First-principles data

Formula  Space group  Case  Theory  Energy of formation [eV]
thorium iridium germanide ThIr2Ge2  #129  neutral v_Ir center (5-fold site), 40 atoms per supercell, pure elements as reference  GGA-PBEsol  1.70